First-principles data

When Ca₂Au₅Ga₃ (P4̄m2) is calculated with r²SCAN, the density of electronic states at ε_F is 0.32 per eV per atom.
When V₂CoNi (P4/mmm) is calculated with r²SCAN, the density of electronic states at ε_F is 0.86 per eV per atom.
When Na5Co3F12 (P-62m) is calculated with r2SCAN+U, the density of electronic states at ε_F is 0.48 per eV per atom.
When Ho₁₂Pt₇In (I4/mcm) is calculated with r²SCAN, the density of electronic states at ε_F is 0.60 per eV per atom.
We ran r²SCAN on HfFeSi (P6̄2m) and found that its density of electronic states at ε_F is 0.36 per eV per atom.
We ran r²SCAN on LaPt₂Zn₃ (C2/m) and found that its density of electronic states at ε_F is 0.40 per eV per atom.
We ran r²SCAN on Hf₂InAl (P4/mmm) and found that its density of electronic states at ε_F is 0.68 per eV per atom.
When Ca₂Ni₁₆In (R3m) is calculated with r²SCAN, the density of electronic states at ε_F is 1.07 per eV per atom.
When FePt₆In (P4/mmm) is calculated with r²SCAN, the density of electronic states at ε_F is 0.70 per eV per atom.
When Ta₃Mo₃B₄ (Amm2) is calculated with r²SCAN, the density of electronic states at ε_F is 0.34 per eV per atom.
When HfI3 (P63/mcm) is calculated with r2SCAN+rVV10, the density of electronic states at ε_F is 0.33 per eV per atom.
When YScAs (I4/mmm) is calculated with r²SCAN, the density of electronic states at ε_F is 0.87 per eV per atom.